Task: estimate the HSE06 hybrid DFT result for RhCoZnAl (space group F-43m, #216).
Answer: electronic DOS in a window of about ±0.4 eV centered on the Fermi energy 0.267 states/eV per atom

Q: What does BLYP give for an In_Ga center in Mg₆ZnGa (space group Amm2, #38) (1 of 8 replaced) (remark: doubtful: it includes the strain energy of another functional's geometry)?
A: The ΔE_sub is 0.17 eV.

Q: What does r2SCAN+rVV10 give for an As_P center (site 1 of 2) in P₂WO₈ (space group C2/m, #12) (25% As doping)?
A: The calculated largest spacing between adjacent energy levels near the Fermi level is 2.559 eV and the calculated energy separation between the highest filled and lowest empty states is 2.559 eV.

Q: What does MACE-MPA-0 (machine-learned potential) give for VCo₈ (space group I4/mmm, #139)?
A: The single-crystal elastic constant C44 is 143.1 GPa, the Poisson's ratio (Voigt–Reuss–Hill average) is 0.288, the v_L (polycrystal) is 6.352 km/s, the polycrystalline shear wave velocity is 3.467 km/s and the θ_D^el is 518.0 K.

Task: estimate the DFT (PBEsol) result for a Bi_Te center in ordered GeSe₀.₅Te₀.₅ (space group R3m, #160) (1 of 7 replaced) (remark: doubtful: it relaxed to a cell whose proportions differ from the given one's by over 8%).
Answer: ΔE_sub 1.10 eV

Q: What does HSE06 hybrid DFT give for the (10-10) surface of V4Cr2Mn3 (space group P-3m1) (13.9 Å film)?
A: The electronic DOS in a window of about ±0.2 eV centered on the Fermi energy is 0.452 states/eV per atom.

Q: What does r2SCAN+rVV10+SOC give for a Pd_Au× center in Ba₂Pd₆AuB (space group R-3m, #166) (40 atoms per supercell, pure elements as reference) (remark: doubtful: it includes the strain energy of another functional's geometry)?
A: The formation energy is 0.71 eV.

Q: What does AM05 give for Cd3Mg2ZnSe5Te (space group Cm) (remark: doubtful: it includes the strain energy of another functional's geometry)?
A: The ΔH_mix relative to Cd₃Zn₃Se₅Te (Cm) and Cd₃Mg₃Se₅Te (Cm) is 8.609 meV per atom.

Task: estimate the HSE12s result for a (110)-oriented surface of YZrCo₂ (space group P4/mmm, #123) (t_film = 4.5 Å) (remark: doubtful).
Answer: work function φ 3.41 eV

Task: estimate the PET-OMAD-S (machine-learned potential) result for ordered Mg₀.₂₅Zn₀.₇₅WO₄ (space group C2, #5).
Answer: arithmetic mean of the Voigt and Reuss shear moduli 53.48 GPa, aggregate Young's modulus Y (VRH) 143.4 GPa, highest zone-center phonon frequency of the computed cell 883.0 1/cm, ΔH_mix relative to ZnWO₄ (P2/c) and MgWO₄ (P2/c) -0.177 meV per atom, Poisson's ratio (Voigt–Reuss–Hill average) 0.341 and v_L (polycrystal) 5.377 km/s

Task: estimate the HSE06 hybrid DFT result for a neutral Al vacancy (site 2 of 5) in GaAl5N5P (space group Cm) (36-atom cell, from the pure elements) (remark: doubtful: it includes the strain energy of another functional's geometry).
Answer: formation energy 2.85 eV

Q: What does r2SCAN meta-GGA give for a Mo_Hf center in cotunnite hafnium dioxide (space group Pnma, #62) (1 of 8 replaced)?
A: The total magnetization of the cell is 2 μB and the maximum local spin moment is 1.217 μB.

Q: What does HSE06 hybrid DFT give for a (10-10)-oriented surface of RbVBr₃ (space group P6₃/mmc, #194) (t_film = 19.0 Å)?
A: The E_vac − E_CBM is 1.39 eV.

Q: What does HSE06 hybrid DFT give for a Be_In center in Pd₃In (space group Pm-3m, #221) (1 of 8 replaced)?
A: The ΔE_sub is 1.89 eV.

Q: What does HSE06 hybrid DFT give for Ta3VW4 (space group P4/mmm) (remark: doubtful: it includes the strain energy of another functional's geometry)?
A: The heat of formation is -0.07 eV per atom.

Task: estimate the B1WC result for a Cl_F center in LiOsF₆ (space group R-3, #148) (4.17% Cl doping).
Answer: calculated largest spacing between adjacent energy levels near the Fermi level 2.639 eV, calculated energy separation between the highest filled and lowest empty states 2.639 eV, total magnetization of the cell 12 μB and maximum local spin moment 2.267 μB

Q: What does DFT (PBEsol) give for a Rh_Ge× center (9-fold site) in BaRh₆Ge₄ (space group P-6m2, #187) (cell size N_atoms = 33)?
A: The electronic DOS in a window of about ±0.4 eV centered on the Fermi energy is 0.630 states/eV per atom.

Q: What does r2SCAN meta-GGA give for an As_Cu center in L12 PdCu₃ (space group Pm-3m, #221) (8.33% As doping)?
A: The mean dopant–neighbour distance over the 12 closest atoms is 2.638 Å and the per-atom volume change ΔV/V_0 is 1.932 %.

Task: estimate the r2SCAN meta-GGA result for YFe₄As₂ (space group P4₂/mnm, #136).
Answer: electronic DOS in a window of about ±0.4 eV centered on the Fermi energy 0.471 states/eV per atom, spin polarisation of the electronic states near the Fermi level -57.28 % and maximum local spin moment 2.811 μB

Q: What does r2SCAN meta-GGA give for D022 MoNi₃?
A: The heat of formation is -0.03 eV per atom.

Q: What does r2SCAN+rVV10 give for BaLaTi₂N₅ (space group P4/mmm, #123)?
A: The calculated electronic band gap is 0.00 eV.

Q: What does DFT (PBEsol) give for a (110)-oriented surface of CaCuBi (space group F-43m, #216) (t_film = 11.6 Å) (remark: doubtful)?
A: The work function φ is 3.40 eV.

Q: What does HSE06 hybrid DFT give for a neutral Sc interstitial in ScAsTe (space group P4/nmm) (24-atom cell, from the pure elements) (remark: doubtful: it includes the strain energy of another functional's geometry)?
A: The formation energy is -0.44 eV.

Task: estimate the MACE-MPA-0 (machine-learned potential) result for the (101) surface of LaPd4In2 (space group I4/mmm) (4.4 Å film).
Answer: surface energy σ 0.89 J/m2

Task: estimate the DFT-LDA result for In substituting for Al (10-fold site) in Zr2Al3 (space group Fdd2) (1 in 18).
Answer: electronic DOS in a window of about ±0.4 eV centered on the Fermi energy 0.591 states/eV per atom

Q: What does MACE-MPA-0 (machine-learned potential) give for a Cl_O center (next to 2 Bi and 2 In) in In₂BiO₅ (space group C2/c, #15) (1 of 20 replaced)?
A: The ΔE_sub is 0.72 eV.

Task: estimate the rev-vdW-DF2 result for a (010)-oriented surface of Sc₂PdCuAl₄ (space group Amm2, #38) (t_film = 10.3 Å).
Answer: work function φ 4.30 eV

Task: estimate the r2SCAN meta-GGA result for a (110)-oriented surface of Co₄PtAl₅ (space group P4/mmm, #123) (t_film = 4.0 Å) (remark: doubtful).
Answer: net spin moment 0.58 Bohr magnetons per atom

Q: What does DFT (PBEsol) give for Sc4Hf5ZrCo4 (space group P1)?
A: The electronic DOS in a window of about ±0.4 eV centered on the Fermi energy is 1.117 states/eV per atom and the ΔH_mix relative to Sc₂Zr₃Co₂ (C2/m) and Sc₂Hf₃Co₂ (C2/m) is 0.876 meV per atom.

Task: estimate the DFT (PBEsol) result for copper (Cu) (space group Fm-3m, #225).
Answer: electronic DOS in a window of about ±0.4 eV centered on the Fermi energy 0.296 states/eV per atom

Task: estimate the r2SCAN+rVV10 result for a P_S center (site 1 of 5) in ordered Pb₂SnS₂.₅Se₀.₅ (space group Pm, #6) (1 of 20 replaced) (remark: doubtful: it includes the strain energy of another functional's geometry).
Answer: ΔE_sub 1.57 eV

Q: What does optB86b-vdW give for a (001)-oriented surface of Sc₃SeS₂ (space group Immm, #71) (t_film = 5.6 Å) (remark: doubtful: it includes the strain energy of another functional's geometry)?
A: The surface energy σ is 1.39 J/m2.